Simulation summary

Crystal  System  Functional  Remark  Result
Ti-alloyed polar Pca2₁ ZrO2 with Ti on 6.25% of cation sites  (111) film, ε_xx = ε_yy = +2%, single SQS cell (Zr30Ti2O64)  r2SCAN+rVV10  not checked against measurements  calculated E_g (counting any defect levels) 3.5 eV
O-doped wurtzite Al0.83Sc0.17N with O on 6.25% of anion sites and charge-compensating vacancies on 2.08% of cation sites  fully relaxed, single Al39Sc8N45O3 SQS  HSE06 hybrid DFT  this method missed its lab check  calculated E_g (counting any defect levels) 4.9 eV
wz-ZnO with 2.08% of the O sites vacant and no compensating defects  mechanically free, Zn48O47 cell, homogeneous polarity inversion along the layered hexagonal pathway  HSE06 on r2SCAN+rVV10 geometries  -  calculated E_g (at the transition state) 2.0 eV
antipolar orthorhombic (Pbca) ZrO2 with Y on 6.25% of the cation sites and compensating vacancies on 1.56% of the O sites  clamped to the polar phase's (111) plane at 0% biaxial strain, in its own lowest orientation, one quasi-random Zr30Y2O63 cell  DFT (PBEsol)  not checked against measurements  calculated E_g (counting any defect levels) 3.4 eV
polar orthorhombic (Pca21) ZrO2 with Pb on 9.38% of the cation sites and compensating vacancies on 4.69% of the O sites  stress-free, one quasi-random Zr29Pb3O61 cell  HSE06 hybrid DFT  not checked against measurements  calculated E_g (counting any defect levels) 4.0 eV
monoclinic (P21/c) Hf0.5Zr0.5O2 with Ce on 6.25% of the cation sites  clamped to the polar phase's (001) plane at -2% biaxial strain, in its own lowest orientation, one quasi-random Hf15Zr15Ce2O64 cell  HSE06 on r2SCAN+rVV10 geometries  not checked against measurements  calculated E_g (counting any defect levels) 4.3 eV
180° wall between polar domains on the (31-40) plane of wurtzite AlN  kinked IDB*, kink spacing 3½ cells, migrating by kink motion, -2% biaxial strain perpendicular to the polar axis  HSE06 on r2SCAN+rVV10 geometries  not checked against measurements; small changes of the gap are unreliable  calculated E_g (of a single domain, on the supercell's k-mesh) 6.0 eV; calculated E_g (with the walls, on the supercell's k-mesh) 5.9 eV; valence band maximum relative to that of a single domain 0.08 eV; conduction-band edge shift relative to a single domain -0.02 eV
polar o-ZrO2 with 6.25% of the cations replaced by Al and 1.56% of the O sites left vacant as compensation  fully relaxed, single Zr30Al2O63 SQS  DFT-LDA  not checked against measurements  calculated E_g (counting any defect levels) 3.6 eV
polar orthorhombic (Pca21) ZrO2 with Y on 12.5% of the cation sites, Si on 6.25% of the cation sites and compensating vacancies on 3.12% of the O sites  stress-free, one quasi-random Zr26Y4Si2O62 cell, uniform polarization reversal with oxygen crossing the cation planes, through Pbcm  HSE06 on r2SCAN+rVV10 geometries  -  calculated E_g (at the transition state) 4.9 eV
P21/c Hf0.5Zr0.5O2 with 6.25% of the cations replaced by Al, charge-balanced by O vacancies at 1.56% site concentration  Hf15Zr15Al2O63 SQS supercell, one configuration, matched to the polar phase's (001) plane at -1% biaxial strain, own lowest-energy orientation  HSE06 on r2SCAN+rVV10 geometries  not checked against measurements  calculated E_g (counting any defect levels) 5.4 eV
180° domain wall on (010) in polar orthorhombic (Pca21) ZrO2  reversed tetragonal pattern, in-register polar layers, locally Pbca, under +2% biaxial strain across the polar axis  HSE06 on r2SCAN+rVV10 geometries  not checked against measurements  calculated E_g (of a single domain, on the supercell's k-mesh) 5.5 eV; calculated E_g (with the walls, on the supercell's k-mesh) 5.4 eV; valence band maximum relative to that of a single domain -0.01 eV; conduction-band edge shift relative to a single domain -0.17 eV
P42/nmc tetragonal HfO2 containing 3.12% aluminum and 3.12% niobium on the metal sites  fully relaxed, single Hf30AlNbO64 SQS  HSE06 hybrid DFT  not checked against measurements; the tetragonal cell is distorted, and is tetragonal only on average  calculated E_g (counting any defect levels) 5.2 eV
wurtzite Al0.67Sc0.33N with B on 16.7% of the cation sites  (0001) film at +2% biaxial strain, one quasi-random Al24Sc16B8N48 cell  DFT (PBEsol)  the same calculation in HSE06 missed its lab check  calculated E_g (counting any defect levels) 2.0 eV
α-PbO2-structured TiO2 with 1 Y_Ti and 1 Sb_Ti substitutions in 8 formula units  lowest-energy configuration found, zero stress, space group C2  HSE06 on r2SCAN+rVV10 geometries  not checked against measurements; the α-PbO2-type cell's phonons weren't tested  calculated E_g 3.9 eV
antipolar orthorhombic (Pbca) HfO2 with Mg on 3.12% of the cation sites and compensating vacancies on 1.56% of the O sites  clamped to the polar phase's (111) plane at +1% biaxial strain, in its own lowest orientation, one quasi-random Hf31MgO63 cell  HSE06 on r2SCAN+rVV10 geometries  not checked against measurements  calculated E_g (counting any defect levels) 5.4 eV
polar o-HfO2 with 6.25% of the cations replaced by Ca and 3.12% of the O sites left vacant as compensation  fully relaxed, single Hf30Ca2O62 SQS  DFT (PBEsol)  not checked against measurements  calculated E_g (counting any defect levels) 3.6 eV
zb-Ga0.75Sc0.25N:Y with Y on 16.7% of cation sites  fully relaxed, single Ga28Sc12Y8N48 SQS  r2SCAN meta-GGA  the same calculation in HSE06 missed its lab check  calculated E_g (counting any defect levels) 2.5 eV
monoclinic (P21/c) HfO2 with Y on 12.5% of the cation sites and compensating vacancies on 3.12% of the O sites, with the dopants filling adjacent cation planes in turn, normal to the polar phase's a axis  variable-cell relaxation to zero stress, Hf28Y4O62 supercell  HSE06 on r2SCAN+rVV10 geometries  not checked against measurements  calculated E_g (counting any defect levels) 5.2 eV
antipolar orthorhombic (Pbca) HfO2 co-doped with 3.12 cat.% Gd and 3.12 cat.% Nb  fully relaxed, single Hf30GdNbO64 SQS  HSE06 on r2SCAN+rVV10 geometries  not checked against measurements; 4f levels left out  calculated E_g (counting any defect levels) 4.7 eV
HfO2 in the polar orthorhombic Pca2_1 phase  (011) thin film, -2% biaxial misfit strain, collective polarization reversal passing through the tetragonal structure  HSE06 on r2SCAN+rVV10 geometries  -  calculated E_g (at the transition state) 6.4 eV
180° wall between polar domains on the (21-30) plane of wurtzite InN  kinked IDB*, kink spacing 2½ cells, migrating by kink motion, -4% biaxial strain perpendicular to the polar axis  HSE06 on r2SCAN+rVV10 geometries  not checked against measurements; small changes of the gap are unreliable  calculated E_g (of a single domain, on the supercell's k-mesh) 0.7 eV; calculated E_g (with the walls, on the supercell's k-mesh) 0.7 eV; valence band maximum relative to that of a single domain 0.00 eV; conduction-band edge shift relative to a single domain 0.07 eV
bulk w-Ga0.67Sc0.33N  ordered alloy with zigzag chains of the rarer cation, stress-free  RPBE on r2SCAN+rVV10 geometries  not checked against measurements  calculated E_g 3.2 eV
zinc blende Al0.75Sc0.25N with Ge on 18.8% of the cation sites and compensating vacancies on 6.25% of the cation sites  stress-free, one quasi-random Al24Sc12Ge9N48 cell  HSE06 on r2SCAN+rVV10 geometries  this method missed its lab check  calculated E_g (counting any defect levels) 3.0 eV
wurtzite-structure AlN containing 12.5 at.% zinc and 12.5 at.% silicon relative to total cations  fully relaxed, single Al36Zn6Si6N48 SQS  HSE06 on r2SCAN+rVV10 geometries  this method missed its lab check  calculated E_g (counting any defect levels) 4.1 eV